| Crystal | System | Method | Remark | Voronoi atomic spin population ρ [electrons] |
|---|---|---|---|---|
| silicon-I | Vac_Si–Sb_Si center, charge 0, spin 1/2, about Cs symmetry, nucleus: Si with 3 Si at 2.36 to 2.50 Å, 3.67 Å from the atom with the most spin, mean of 2 alike | r²SCAN on HSE06 geometries | the ground state is unsure | 0.018 |